DFT results

With transition-state theory on ωB97M-V//PBE0-D3(BJ), we obtain for the gas-phase reaction Ta(NEt2)5 + H2O → Ta(NEt2)4(OH) + HNEt2 (remark: not checked against measurements; the reactants first form a complex; the barrier from the reactants' complex may be much higher) a log10 of the pseudo-first-order rate constant in s⁻¹ at 100 Pa of co-reactant and 200 °C of 0.9, a log10 of the pseudo-first-order rate constant in s⁻¹ at 100 Pa of co-reactant and 300 °C of 1.0 and a log10 of the pseudo-first-order rate constant in s⁻¹ at 100 Pa of co-reactant and 400 °C of 1.1.
Calculations on the gas-phase reaction RuHF4 → RuF3 + HF with r2SCAN-D4//PBE0-D3(BJ) (remark: not checked against measurements) yield a molar enthalpy of reaction, Δ_rH_m, at 298 K of 59.3 kJ mol⁻¹.
With LAK + Boltzmann transport, we obtain for the (111) surface of Al3Li in the L1_2 structure after adsorption of one H atom per simulation cell (111 Å² surface cell) (remark: the same calculation in r2SCAN missed its lab check on pure metals) a diffuse scattering fraction 1 - p (0 for specular scattering) of 0.685, a resistivity increase due to surface scattering times film thickness, per surface, for thick films of 10.10 μΩ cm nm, a diffuse scattering cross section per defect of 0.1 Å² and a defect contribution to resistivity times film thickness, relative to the clean surface and normalized to 1 defect/nm² of 0.02 μΩ cm nm.
With r2SCAN+rVV10//rev-vdW-DF2, we obtain for CH3C(CH2)NH2(a) → CH3C(CH)NH2(a) + H(a) on the Co(0001) facet (remark: the same calculation in rev-vdW-DF2 missed its lab check) an energy barrier for the surface reaction from the adsorbed initial state of 0.50 eV and a transition-state level on the energy profile, with the gas-phase reactant as zero of -1.12 eV.